Q: What does PET-OMat-S+D3(BJ) (machine-learned potential) give for a substitutional Te impurity at the S site (site 3 of 3) in Zr2SnS6 (No. 164) (1 out of 24)?
A: The energy of substitution is 1.30 eV.

Q: What does hybrid DFT (HSE06) give for a (001) slab of SrPtGe (No. 198) (9.9 Å thick film) (remark: doubtful: it includes the strain energy of another functional's geometry)?
A: The surface energy σ is 1.07 J m⁻².